formula, case, theory, remark, "qB(reacting W, TS) from Bader charge analysis [e]", "qB(reacting Hf, TS) from Bader charge analysis [e]", "qB(reacting Cl, TS) from Bader charge analysis [e]"
clean tungsten (110) surface, "reaction HfCl4 → HfCl3* + Cl* at a full inhibitor layer of HCOOH (bound by HCOOH → CHO2* + ½ H2; 7.4 per nm²), cell footprint 1.48 nm²", r2SCAN+rVV10, "the inhibitors move aside, over an unknown barrier", 0.10, 2.57, -0.68